DFT results

crystal & case & functional & remark & result \\
\hline
Br transfer from Al(N(CH$_3$)$_2$)3Br* to the Al-terminated γ-TiAl(110) surface to give Al(N(CH$_3$)$_2$)3* and Br* & - & r²SCAN+rVV10//rev-vdW-DF2 & this method puts whole depositions too far uphill; the slab's lower magnetic state isn't used & ΔE of reaction with adsorbates at infinite separation 0.02 eV \\
elementary step CH$_3$NH$_2$* + * → CH$_2$NH$_2$* + H* on tetragonal WSi$_2$(112) with Si termination & - & RPBE//rev-vdW-DF2 & not checked against measurements & ΔE of reaction with adsorbates at infinite separation 0.04 eV \\
the reaction cyclo[CH(SiH2)CHCHCHCH]* → cyclo[CH(SiH)CHCHCHCH]* + H* on Sc/Si-terminated ScSi(010) (axes c < a < b) & - & r²SCAN+rVV10//rev-vdW-DF2 & not checked against measurements; the program warned about an electronic state & ΔE of reaction with adsorbates at infinite separation 0.02 eV \\
reaction TiCpN* + H* → TiN* + CpH* on N/Ti-terminated TiN(100) & - & r²SCAN+rVV10//rev-vdW-DF2 & this method puts whole depositions too far uphill & ΔE of reaction with adsorbates at infinite separation 2.23 eV \\
dissociation of adsorbed CCN into adsorbed C2 and N on the Al/Sc-terminated Al$_3$Sc(111) surface & - & rev-vdW-DF2 & not checked against measurements; the surface itself rearranges & ΔE of reaction with adsorbates at infinite separation -0.43 eV \\
reaction Ru(C6H6)(chd)* → Ru(cyclo[CH2CHCHCHCHCH])(C6H6)* + H* on Ru(0001) & chd: 1,3-cyclohexadiene & RPBE//rev-vdW-DF2 & this method puts whole depositions too far uphill & ΔE of reaction with adsorbates at infinite separation -0.99 eV \\
Si(100)-(2×1) surface with every surface dimer terminated by one H per atom & etch step (*Ge)2(*GeH)SiH + H2O2(g) → (*Ge)2SiH(OH) + *GeH(OH) (H2O2 breaking the Si-Ge dimer bond; Ge in place of three of the site's Si neighbours), surface area of 1.18 nm² per cell & ωB97M-V//r²SCAN+rVV10 & not checked against measurements & ΔE from the separated reactants to the product -4.66 eV \\
C$_2$H$_4$(a) → 2 CH$_2$(a) over Mo(321) & - & rev-vdW-DF2 & not checked against measurements & ΔE of reaction with adsorbates at infinite separation 0.11 eV \\